Relaxed structures from a DFT study of interstitial H at the 1/2⟨110⟩ edge dislocation in Au (Fm-3m)

They can include metastable forms and reference structures, such as a clean host or a free molecule. Learned potentials proposed many of the starting structures, and made any amorphous part.

The defect in the dipole's cell (Au744H), relaxed in PBEsol with the first 508 atoms held:
745
Lattice="45.2454 0 0 0.075 28.1256 2.5003 0 0 10.0012" pbc="T T T"
Au 8.725 1.284 0.74
Au 23.876 1.319 0.722
Au 11.742 1.388 0.701
Au 14.77 1.437 0.68
Au 17.816 1.442 0.676
Au 20.855 1.407 0.688
Au 36.059 7.801 0.727
Au 38.954 7.782 0.73
Au 41.85 7.791 0.73
Au 44.748 7.834 0.726
Au 2.397 7.917 0.72
Au 30.279 7.947 0.721
Au 33.164 7.853 0.723
Au 5.265 8.04 0.729
Au 27.429 8.082 0.746
Au 32.926 0.916 0.844
Au 29.917 1.037 0.81
Au 5.706 1.143 0.784
Au 26.898 1.184 0.766
Au 8.085 8.195 0.786
Au 24.631 8.24 0.828
Au 10.857 8.327 0.906
Au 21.872 8.342 0.965
Au 19.122 8.338 1.106
Au 13.607 8.359 1.054
Au 16.362 8.323 1.15
Au 13.216 3.692 1.431
Au 16.287 3.703 1.404
Au 19.368 3.695 1.414
Au 7.133 3.493 1.539
Au 25.469 3.533 1.517
Au 10.166 3.622 1.484
Au 22.427 3.647 1.46
Au 34.482 3.171 1.627
Au 31.498 3.261 1.604
Au 4.117 3.352 1.584
Au 28.494 3.389 1.567
Au 40.397 10.148 1.553
Au 0.866 10.234 1.57
Au 34.683 10.187 1.561
Au 37.539 10.153 1.553
Au 43.256 10.17 1.56
Au 3.706 10.35 1.588
Au 31.834 10.263 1.575
Au 29.002 10.393 1.602
Au 6.524 10.511 1.628
Au 26.188 10.561 1.65
Au 9.333 10.673 1.691
Au 23.378 10.706 1.72
Au 29.161 17.584 1.653
Au 26.344 17.747 1.695
Au 9.23 17.838 1.727
Au 12.082 17.915 1.736
Au 14.941 17.947 1.742
Au 17.8 17.95 1.741
Au 20.657 17.926 1.733
Au 23.508 17.863 1.718
Au 12.148 10.764 1.77
Au 14.959 10.774 1.836
Au 17.758 10.766 1.849
Au 20.563 10.766 1.799
Au 14.734 5.961 2.128
Au 17.836 5.956 2.11
Au 11.62 5.932 2.216
Au 20.948 5.943 2.174
Au 27.104 5.74 2.337
Au 8.536 5.837 2.303
Au 24.056 5.868 2.272
Au 38.944 5.437 2.425
Au 33.065 5.519 2.405
Au 36.009 5.46 2.419
Au 41.877 5.451 2.424
Au 44.818 5.5 2.414
Au 2.53 5.586 2.391
Au 30.101 5.614 2.378
Au 5.511 5.705 2.356
Au 33.307 12.6 2.413
Au 30.476 12.711 2.441
Au 22.379 27.209 2.439
Au 13.37 27.258 2.431
Au 16.373 27.289 2.425
Au 19.377 27.273 2.427
Au 5.064 12.825 2.466
Au 27.656 12.873 2.475
Au 7.881 12.995 2.504
Au 24.837 13.035 2.514
Au 10.707 13.117 2.546
Au 30.725 19.9 2.486
Au 28.402 26.956 2.511
Au 7.366 27.061 2.485
Au 25.385 27.099 2.469
Au 10.372 27.181 2.451
Au 22.01 13.134 2.558
Au 13.537 13.169 2.586
Au 16.361 13.175 2.608
Au 19.182 13.169 2.596
Au 27.915 20.058 2.553
Au 10.581 20.245 2.574
Au 25.055 20.183 2.568
Au 13.479 20.298 2.568
Au 16.376 20.317 2.565
Au 19.271 20.307 2.564
Au 22.166 20.265 2.566
Au 31.423 26.814 2.557
Au 10.233 1.343 3.22
Au 25.387 1.255 3.243
Au 13.253 1.419 3.188
Au 16.292 1.444 3.176
Au 19.338 1.43 3.18
Au 22.366 1.37 3.203
Au 34.611 7.822 3.225
Au 37.507 7.788 3.229
Au 40.402 7.783 3.231
Au 43.299 7.808 3.229
Au 0.952 7.87 3.223
Au 31.719 7.895 3.221
Au 3.836 7.973 3.221
Au 28.848 8.009 3.228
Au 6.682 8.115 3.25
Au 31.423 0.972 3.329
Au 28.408 1.109 3.289
Au 7.216 1.216 3.263
Au 26.023 8.162 3.279
Au 9.475 8.27 3.34
Au 31.921 15.035 3.265
Au 29.1 15.185 3.305
Au 26.282 15.355 3.34
Au 23.248 8.304 3.393
Au 9.273 15.454 3.371
Au 12.109 15.536 3.394
Au 20.619 15.545 3.396
Au 23.454 15.48 3.37
Au 14.947 15.566 3.411
Au 17.783 15.567 3.412
Au 9.021 22.534 3.402
Au 26.699 22.46 3.42
Au 11.973 22.612 3.381
Au 20.78 22.63 3.375
Au 23.728 22.563 3.391
Au 14.911 22.654 3.371
Au 17.844 22.66 3.369
Au 12.233 8.358 3.48
Au 20.498 8.352 3.541
Au 29.707 22.328 3.465
Au 14.983 8.34 3.616
Au 17.743 8.322 3.647
Au 14.748 3.701 3.913
Au 17.829 3.701 3.905
Au 20.9 3.68 3.934
Au 26.984 3.461 4.044
Au 8.648 3.562 4.013
Au 23.95 3.597 3.988
Au 11.689 3.666 3.956
Au 32.992 3.211 4.118
Au 29.999 3.321 4.088
Au 5.622 3.421 4.063
Au 38.968 10.148 4.053
Au 33.257 10.219 4.068
Au 36.11 10.166 4.057
Au 41.827 10.155 4.056
Au 44.685 10.196 4.064
Au 2.288 10.285 4.078
Au 30.415 10.321 4.086
Au 5.117 10.426 4.105
Au 27.593 10.475 4.123
Au 30.565 17.499 4.123
Au 7.929 10.596 4.157
Au 24.784 10.642 4.183
Au 10.74 10.73 4.23
Au 27.755 17.67 4.177
Au 7.81 17.78 4.218
Au 24.928 17.812 4.209
Au 10.655 17.883 4.233
Au 13.511 17.936 4.24
Au 19.228 17.942 4.238
Au 22.084 17.901 4.227
Au 16.371 17.952 4.243
Au 28.315 24.678 4.233
Au 25.305 24.813 4.193
Au 10.434 24.886 4.177
Au 22.317 24.912 4.167
Au 13.409 24.956 4.161
Au 16.376 24.985 4.156
Au 19.343 24.97 4.157
Au 21.971 10.748 4.261
Au 13.555 10.776 4.307
Au 19.159 10.769 4.331
Au 16.359 10.767 4.351
Au 16.286 5.958 4.608
Au 19.389 5.955 4.633
Au 22.508 5.913 4.725
Au 13.179 5.955 4.667
Au 7.017 5.772 4.833
Au 25.588 5.808 4.809
Au 10.07 5.893 4.764
Au 37.477 5.444 4.924
Au 40.41 5.44 4.926
Au 1.049 5.539 4.904
Au 34.539 5.485 4.914
Au 43.346 5.471 4.921
Au 4.016 5.642 4.875
Au 31.586 5.562 4.893
Au 28.608 5.674 4.86
Au 31.89 12.647 4.927
Au 34.725 12.567 4.901
Au 11.871 27.226 4.939
Au 20.878 27.247 4.931
Au 14.871 27.28 4.927
Au 17.875 27.287 4.926
Au 29.065 12.788 4.957
Au 6.472 12.912 4.985
Au 26.247 12.959 4.994
Au 9.293 13.065 5.025
Au 23.424 13.094 5.036
Au 29.327 19.981 5.028
Au 29.913 26.883 5.034
Au 26.892 27.03 4.989
Au 8.871 27.126 4.967
Au 23.88 27.16 4.952
Au 12.122 13.151 5.067
Au 14.95 13.175 5.101
Au 17.771 13.173 5.106
Au 20.595 13.158 5.079
Au 26.49 20.126 5.065
Au 9.134 20.204 5.078
Au 23.612 20.23 5.068
Au 12.03 20.277 5.071
Au 14.928 20.312 5.066
Au 17.823 20.316 5.064
Au 20.719 20.291 5.065
Au 8.725 1.284 5.741
Au 23.876 1.319 5.722
Au 11.742 1.388 5.702
Au 14.77 1.437 5.68
Au 17.816 1.442 5.676
Au 20.855 1.407 5.689
Au 36.059 7.801 5.728
Au 38.954 7.782 5.73
Au 41.85 7.791 5.731
Au 44.748 7.834 5.727
Au 2.397 7.917 5.721
Au 30.279 7.947 5.722
Au 33.164 7.853 5.723
Au 5.265 8.04 5.729
Au 27.429 8.082 5.746
Au 32.926 0.916 5.845
Au 29.917 1.037 5.81
Au 5.706 1.143 5.785
Au 26.898 1.184 5.767
Au 8.085 8.195 5.787
Au 24.631 8.24 5.829
Au 30.51 15.104 5.785
Au 27.692 15.272 5.823
Au 10.857 8.327 5.907
Au 7.859 15.39 5.858
Au 24.869 15.425 5.856
Au 10.69 15.503 5.884
Au 22.037 15.52 5.884
Au 13.528 15.556 5.904
Au 16.365 15.569 5.914
Au 19.2 15.56 5.907
Au 28.197 22.396 5.94
Au 25.21 22.516 5.904
Au 10.499 22.578 5.89
Au 13.443 22.638 5.875
Au 19.311 22.649 5.871
Au 22.252 22.601 5.881
Au 16.378 22.661 5.87
Au 21.872 8.342 5.966
Au 19.122 8.338 6.106
Au 13.607 8.359 6.054
Au 16.362 8.323 6.15
Au 13.216 3.692 6.431
Au 16.287 3.703 6.404
Au 19.368 3.695 6.415
Au 7.133 3.493 6.54
Au 25.469 3.533 6.517
Au 10.166 3.622 6.485
Au 22.427 3.648 6.46
Au 34.482 3.171 6.628
Au 31.498 3.261 6.605
Au 4.117 3.352 6.585
Au 28.494 3.389 6.568
Au 40.397 10.148 6.554
Au 0.866 10.234 6.57
Au 34.683 10.187 6.562
Au 37.539 10.153 6.554
Au 43.256 10.17 6.56
Au 3.706 10.35 6.589
Au 31.834 10.263 6.576
Au 29.002 10.393 6.602
Au 6.524 10.511 6.628
Au 26.188 10.561 6.65
Au 9.333 10.673 6.692
Au 23.378 10.706 6.721
Au 29.161 17.584 6.653
Au 26.344 17.747 6.696
Au 9.23 17.838 6.727
Au 12.082 17.915 6.737
Au 14.941 17.947 6.742
Au 17.8 17.95 6.742
Au 20.657 17.926 6.733
Au 23.508 17.863 6.719
Au 26.807 24.749 6.711
Au 8.942 24.836 6.69
Au 11.923 24.926 6.667
Au 20.829 24.947 6.661
Au 23.809 24.867 6.678
Au 14.893 24.976 6.658
Au 17.859 24.983 6.656
Au 12.148 10.764 6.77
Au 14.959 10.774 6.837
Au 17.758 10.766 6.85
Au 20.563 10.766 6.8
Au 29.828 24.605 6.759
Au 14.734 5.961 7.129
Au 17.836 5.956 7.11
Au 11.62 5.933 7.217
Au 20.948 5.943 7.175
Au 27.104 5.74 7.338
Au 8.536 5.837 7.304
Au 24.056 5.868 7.272
Au 38.944 5.437 7.426
Au 33.065 5.519 7.405
Au 36.009 5.46 7.42
Au 41.877 5.451 7.425
Au 44.818 5.5 7.414
Au 2.53 5.586 7.392
Au 30.101 5.614 7.378
Au 5.511 5.705 7.356
Au 33.307 12.6 7.414
Au 30.476 12.711 7.442
Au 22.379 27.209 7.44
Au 13.37 27.258 7.432
Au 16.373 27.289 7.426
Au 19.377 27.273 7.427
Au 5.064 12.825 7.467
Au 27.656 12.873 7.475
Au 7.881 12.995 7.505
Au 24.837 13.035 7.515
Au 10.707 13.117 7.547
Au 30.725 19.9 7.486
Au 28.402 26.956 7.511
Au 7.366 27.061 7.486
Au 25.385 27.099 7.47
Au 10.372 27.181 7.452
Au 22.01 13.134 7.559
Au 13.537 13.169 7.587
Au 16.361 13.175 7.608
Au 19.182 13.169 7.597
Au 27.915 20.058 7.553
Au 10.581 20.245 7.575
Au 25.055 20.183 7.569
Au 13.479 20.298 7.568
Au 16.376 20.317 7.565
Au 19.271 20.307 7.565
Au 22.166 20.265 7.567
Au 31.423 26.814 7.557
Au 10.233 1.343 8.22
Au 25.387 1.255 8.244
Au 13.253 1.419 8.188
Au 16.292 1.444 8.177
Au 19.338 1.43 8.18
Au 22.366 1.37 8.203
Au 34.611 7.822 8.226
Au 37.507 7.788 8.23
Au 40.402 7.783 8.231
Au 43.299 7.808 8.229
Au 0.952 7.87 8.224
Au 31.719 7.895 8.221
Au 3.836 7.973 8.222
Au 28.848 8.009 8.229
Au 31.423 0.972 8.329
Au 28.408 1.109 8.289
Au 7.216 1.216 8.263
Au 6.682 8.115 8.25
Au 26.023 8.162 8.279
Au 9.475 8.27 8.34
Au 31.921 15.035 8.265
Au 29.1 15.185 8.305
Au 26.282 15.355 8.34
Au 23.248 8.304 8.393
Au 9.273 15.454 8.372
Au 12.109 15.536 8.395
Au 20.619 15.545 8.397
Au 23.454 15.48 8.37
Au 14.947 15.566 8.411
Au 17.783 15.567 8.413
Au 9.021 22.534 8.402
Au 26.699 22.46 8.421
Au 11.973 22.612 8.381
Au 20.78 22.63 8.375
Au 23.728 22.563 8.391
Au 14.911 22.654 8.372
Au 17.844 22.66 8.37
Au 12.233 8.358 8.481
Au 20.498 8.352 8.541
Au 29.707 22.328 8.466
Au 14.983 8.34 8.616
Au 17.743 8.322 8.647
Au 14.749 3.701 8.913
Au 17.829 3.701 8.905
Au 20.9 3.68 8.934
Au 26.984 3.461 9.044
Au 8.648 3.562 9.013
Au 23.95 3.597 8.989
Au 11.689 3.666 8.957
Au 32.992 3.211 9.118
Au 29.999 3.321 9.088
Au 5.622 3.421 9.064
Au 38.968 10.148 9.053
Au 33.257 10.219 9.068
Au 36.11 10.166 9.057
Au 41.827 10.155 9.056
Au 44.685 10.196 9.065
Au 2.288 10.285 9.078
Au 30.415 10.321 9.087
Au 5.117 10.426 9.106
Au 27.593 10.475 9.123
Au 30.565 17.499 9.123
Au 7.928 10.596 9.157
Au 24.784 10.642 9.183
Au 10.74 10.73 9.23
Au 27.755 17.67 9.177
Au 7.81 17.78 9.219
Au 24.928 17.812 9.209
Au 10.655 17.883 9.233
Au 13.511 17.936 9.24
Au 19.228 17.942 9.238
Au 22.084 17.901 9.227
Au 16.371 17.952 9.243
Au 28.315 24.678 9.234
Au 25.305 24.813 9.193
Au 10.434 24.886 9.177
Au 22.317 24.912 9.168
Au 13.409 24.956 9.161
Au 16.376 24.985 9.156
Au 19.343 24.97 9.158
Au 21.971 10.748 9.261
Au 13.555 10.776 9.308
Au 19.159 10.769 9.332
Au 16.359 10.767 9.352
Au 16.286 5.958 9.609
Au 19.389 5.955 9.633
Au 22.508 5.913 9.726
Au 13.179 5.955 9.667
Au 7.017 5.772 9.833
Au 25.588 5.808 9.81
Au 10.07 5.893 9.765
Au 37.477 5.444 9.924
Au 40.41 5.44 9.926
Au 1.049 5.539 9.905
Au 34.539 5.485 9.914
Au 43.346 5.471 9.921
Au 4.016 5.642 9.875
Au 31.586 5.562 9.893
Au 28.608 5.674 9.86
Au 31.89 12.647 9.928
Au 34.725 12.567 9.902
Au 11.871 27.226 9.94
Au 20.878 27.247 9.932
Au 14.871 27.28 9.928
Au 17.875 27.287 9.926
Au 29.065 12.788 9.958
Au 6.472 12.912 9.985
Au 26.247 12.959 9.995
Au 9.293 13.065 10.026
Au 23.424 13.094 10.037
Au 29.327 19.981 10.028
Au 29.913 26.883 10.034
Au 26.892 27.03 9.989
Au 8.871 27.126 9.967
Au 23.88 27.16 9.953
Au 12.122 13.151 10.068
Au 14.95 13.175 10.101
Au 17.771 13.173 10.107
Au 20.595 13.158 10.08
Au 26.49 20.126 10.065
Au 9.134 20.204 10.079
Au 23.612 20.23 10.069
Au 12.03 20.277 10.071
Au 14.928 20.312 10.066
Au 17.823 20.316 10.065
Au 20.719 20.291 10.066
Au 30.51 15.104 10.786
Au 27.692 15.272 10.824
Au 7.859 15.39 10.859
Au 24.869 15.425 10.856
Au 10.69 15.503 10.884
Au 22.037 15.52 10.884
Au 13.528 15.556 10.905
Au 16.365 15.569 10.915
Au 19.2 15.56 10.907
Au 28.197 22.396 10.941
Au 25.21 22.516 10.904
Au 10.499 22.578 10.89
Au 13.443 22.638 10.875
Au 19.311 22.649 10.872
Au 22.252 22.601 10.882
Au 16.378 22.661 10.87
Au 26.807 24.749 11.712
Au 8.942 24.836 11.691
Au 11.923 24.926 11.668
Au 20.829 24.947 11.661
Au 23.809 24.867 11.679
Au 14.893 24.976 11.658
Au 17.859 24.983 11.656
Au 29.828 24.605 11.759
Au 44.932 0.895 0.845
Au 2.691 1.006 0.819
Au 35.932 0.839 0.86
Au 38.936 0.804 0.863
Au 41.935 0.823 0.861
Au 37.456 3.121 1.635
Au 40.42 3.115 1.636
Au 1.119 3.236 1.613
Au 43.387 3.155 1.63
Au 0.769 17.393 1.594
Au 31.969 17.424 1.589
Au 3.578 17.543 1.662
Au 6.395 17.707 1.706
Au 36.237 19.749 2.226
Au 41.744 19.723 2.215
Au 38.994 19.776 2.151
Au 36.143 12.545 2.391
Au 38.98 12.529 2.382
Au 41.816 12.533 2.391
Au 44.654 12.574 2.411
Au 2.243 12.671 2.435
Au 33.489 19.774 2.365
Au 44.496 19.751 2.364
Au 2.02 19.864 2.495
Au 4.354 26.92 2.527
Au 4.832 20.015 2.564
Au 7.692 20.149 2.58
Au 40.532 26.648 2.608
Au 34.443 26.713 2.599
Au 37.484 26.658 2.609
Au 43.561 26.694 2.586
Au 1.335 26.787 2.559
Au 37.574 14.922 3.193
Au 40.397 14.919 3.195
Au 43.223 14.933 3.225
Au 34.749 14.952 3.223
Au 1.19 0.949 3.335
Au 4.199 1.073 3.303
Au 0.81 15 3.266
Au 3.631 15.143 3.308
Au 6.448 15.312 3.344
Au 37.433 0.818 3.364
Au 40.437 0.808 3.36
Au 34.429 0.873 3.354
Au 43.43 0.853 3.352
Au 6.054 22.42 3.433
Au 32.767 22.21 3.543
Au 42.161 22.153 3.539
Au 45.279 22.184 3.512
Au 3.058 22.289 3.472
Au 35.874 22.148 3.643
Au 38.983 22.137 3.684
Au 38.986 17.322 3.946
Au 36.188 17.328 3.98
Au 41.791 17.315 3.981
Au 35.971 3.141 4.132
Au 38.939 3.112 4.137
Au 41.902 3.13 4.134
Au 44.873 3.19 4.123
Au 2.616 3.291 4.1
Au 44.611 17.339 4.053
Au 33.376 17.37 4.052
Au 2.175 17.463 4.131
Au 4.985 17.627 4.187
Au 4.443 24.641 4.247
Au 7.447 24.776 4.207
Au 34.387 24.437 4.348
Au 43.643 24.427 4.328
Au 1.423 24.512 4.29
Au 31.343 24.537 4.289
Au 37.454 24.398 4.38
Au 40.534 24.381 4.376
Au 37.614 19.768 4.672
Au 40.37 19.753 4.672
Au 34.864 19.748 4.794
Au 43.129 19.714 4.789
Au 37.562 12.534 4.885
Au 40.397 12.527 4.884
Au 43.236 12.547 4.9
Au 0.827 12.616 4.923
Au 3.655 12.743 4.95
Au 0.634 19.798 4.936
Au 32.111 19.826 4.931
Au 3.42 19.939 5.039
Au 2.846 26.852 5.044
Au 5.862 26.992 5.006
Au 6.257 20.087 5.077
Au 39.003 26.65 5.112
Au 35.961 26.681 5.106
Au 42.047 26.651 5.099
Au 45.078 26.741 5.078
Au 32.934 26.757 5.08
H 42.067 22.045 5.378
Au 36.163 14.933 5.706
Au 38.985 14.92 5.689
Au 41.809 14.918 5.707
Au 33.335 14.983 5.744
Au 44.639 14.959 5.746
Au 44.929 0.893 5.845
Au 2.695 1.01 5.823
Au 2.222 15.064 5.788
Au 5.039 15.227 5.827
Au 35.926 0.846 5.864
Au 38.937 0.807 5.865
Au 41.934 0.825 5.857
Au 7.54 22.48 5.916
Au 1.542 22.232 6.004
Au 31.231 22.263 6
Au 4.557 22.355 5.951
Au 34.324 22.17 6.095
Au 43.791 22.162 6.087
Au 37.42 22.142 6.177
Au 40.437 22.137 6.238
Au 34.782 17.339 6.514
Au 37.589 17.326 6.456
Au 40.388 17.316 6.455
Au 43.198 17.318 6.516
Au 37.457 3.121 6.636
Au 40.421 3.115 6.638
Au 1.118 3.235 6.613
Au 43.386 3.154 6.631
Au 0.77 17.391 6.594
Au 31.969 17.424 6.589
Au 3.579 17.542 6.662
Au 6.395 17.707 6.706
Au 5.947 24.71 6.726
Au 32.864 24.479 6.818
Au 45.171 24.478 6.825
Au 2.939 24.575 6.77
Au 35.911 24.417 6.871
Au 38.957 24.416 6.902
Au 42.08 24.386 6.866
Au 36.233 19.749 7.227
Au 41.745 19.72 7.226
Au 38.985 19.761 7.159
Au 36.143 12.545 7.391
Au 38.979 12.529 7.382
Au 41.816 12.533 7.391
Au 44.655 12.574 7.411
Au 2.243 12.672 7.436
Au 44.501 19.74 7.372
Au 33.488 19.773 7.365
Au 2.024 19.863 7.497
Au 4.357 26.922 7.527
Au 4.834 20.016 7.565
Au 7.693 20.149 7.58
Au 34.442 26.715 7.597
Au 37.465 26.675 7.621
Au 40.525 26.65 7.602
Au 43.56 26.691 7.583
Au 1.348 26.798 7.569
Au 37.575 14.924 8.194
Au 40.396 14.918 8.194
Au 43.224 14.932 8.224
Au 34.749 14.951 8.224
Au 1.186 0.944 8.334
Au 4.2 1.074 8.307
Au 0.809 15.001 8.267
Au 3.631 15.142 8.309
Au 6.448 15.313 8.345
Au 37.434 0.816 8.364
Au 40.437 0.808 8.365
Au 34.426 0.875 8.359
Au 43.432 0.854 8.354
Au 6.055 22.42 8.433
Au 32.77 22.21 8.544
Au 45.253 22.183 8.547
Au 3.059 22.29 8.474
Au 42.11 22.128 8.638
Au 35.873 22.15 8.645
Au 38.955 22.14 8.716
Au 38.99 17.326 8.948
Au 36.188 17.327 8.981
Au 41.792 17.309 8.987
Au 35.972 3.14 9.133
Au 38.939 3.112 9.138
Au 41.903 3.129 9.136
Au 44.874 3.19 9.124
Au 2.614 3.29 9.1
Au 44.608 17.341 9.056
Au 33.376 17.37 9.052
Au 2.174 17.461 9.131
Au 4.985 17.627 9.188
Au 4.444 24.642 9.249
Au 7.447 24.776 9.208
Au 34.385 24.44 9.349
Au 43.619 24.413 9.321
Au 1.429 24.513 9.297
Au 31.344 24.537 9.288
Au 37.437 24.408 9.398
Au 40.535 24.385 9.364
Au 37.609 19.761 9.678
Au 40.37 19.764 9.668
Au 34.861 19.749 9.795
Au 43.122 19.728 9.789
Au 37.561 12.533 9.885
Au 40.397 12.528 9.884
Au 43.236 12.548 9.9
Au 0.828 12.615 9.924
Au 0.634 19.793 9.939
Au 32.11 19.826 9.932
Au 3.655 12.744 9.951
Au 3.421 19.94 10.039
Au 2.85 26.854 10.049
Au 5.863 26.992 10.008
Au 6.257 20.087 10.078
Au 39.008 26.649 10.112
Au 35.952 26.687 10.114
Au 42.046 26.665 10.09
Au 45.069 26.732 10.072
Au 32.932 26.758 10.081
Au 36.163 14.934 10.706
Au 38.985 14.919 10.69
Au 41.809 14.917 10.709
Au 33.335 14.984 10.745
Au 44.64 14.956 10.746
Au 2.221 15.066 10.788
Au 5.039 15.228 10.828
Au 7.541 22.48 10.917
Au 1.545 22.229 10.993
Au 31.23 22.263 10.999
Au 4.562 22.355 10.952
Au 34.319 22.172 11.096
Au 43.702 22.152 11.065
Au 37.426 22.142 11.185
Au 40.545 22.135 11.169
Au 34.783 17.339 11.515
Au 37.591 17.327 11.457
Au 40.387 17.317 11.456
Au 43.2 17.317 11.516
Au 5.947 24.71 11.728
Au 42.087 24.409 11.831
Au 32.863 24.479 11.82
Au 45.145 24.458 11.803
Au 2.935 24.572 11.772
Au 35.913 24.413 11.876
Au 39.004 24.39 11.884
